With ωB97M-V/C-PCM//B3LYP-D4, we obtain for the aqueous cleavage of the Ti-N bond of Ti(NH2)3-NHTi(NH2)3 (a cluster model of a nitrogen-rich nitride of Ti) by HF2⁻ (3 further explicit waters, etchant at 1 mol/L, a path on which the metal first binds the new group) (remark: this method missed its lab check; rough, as its top isn't a saddle; the metal has fewer neighbors than in many solids, so may react far more easily than its film; the metal may hold too few waters; ωB97M-V's barriers on metals are below measured ones; forms with a further bridge, which can be much lower, were left out) a log10 of the Eyring rate per bond in s⁻¹ (25 °C, 1 mol/L of etchant) of 6.7.